compound & symmetry & case & method & remark & E_surf [J m⁻²] & observed \\
\hline
Sc2BiTe (11-20) surface & R-3m & 6.2 Å film & PET-MAD-S 1.6 (machine-learned potential) & - & 0.9 & - \\
CoNi5Cu4 (110) surface & P4/mmm & 3.5 Å film & EAM (force field) & - & 1.8 & - \\
KAuCl4 (001) surface & P2_1/c & 18.1 Å film & PBEsol & - & 0.1 & - \\
YbPb3 (111) surface & Pm-3m & 5.6 Å film & PET-OMat-S (machine-learned potential) & - & 0.4 & - \\
SnSe3 (100) surface & P2_1/m & 11.1 Å film & HSEsol & doubtful: it includes the strain energy of another functional's geometry & 0.1 & - \\
theta-Al2O3 (100) surface & - & 22.9 Å film & r2SCAN & - & 0.8 & Al2O3 (phase not stated): mean surface energy 0.905 J/m² (face) \\
Hf2ZnC (11-20) surface & R-3m & 8.1 Å film & r2SCAN & - & 2.4 & - \\
CdHg4Se3Te2 & Imm2 & (100) surface, 6.7 Å film & PET-OMat-S (machine-learned potential) & - & 0.2 & - \\